| Compound | Space group | Functional | Remark | Highest phonon wavenumber at q = 0 (without LO–TO splitting) [cm^-1] |
|---|---|---|---|---|
| hexagonal Ga4MgYb | P-6m2, no. 187 | DFT (PBEsol) | without LO-TO splitting | 220 |
| tetragonal CaCu4Zn2 | I4/mmm, no. 139 | PET-OMat-S (machine-learned potential) | without LO-TO splitting | 254 |
| CsCuS | Cmcm | DFT (PBEsol) | without LO-TO splitting | 431 |
| tetragonal Fe5TaTi4 | P4/mmm, no. 123 | SevenNet-0 (machine-learned potential) | without LO-TO splitting | 292 |
| rhombohedral AuK5P2 | R-3m, no. 166 | DFT (PBEsol) | without LO-TO splitting | 309 |
| monoclinic AgPd2Sn8 | C2/m, no. 12 | DFT (PBEsol) | without LO-TO splitting | 167 |
| tetragonal Bi4Ti | P4/mcc, no. 124 | DFT (PBEsol) | without LO-TO splitting | 232 |
| tetragonal CrN5Nb2Ta2 | I4mm, no. 107 | DFT (PBEsol) | not the ground state; without LO-TO splitting | 603 |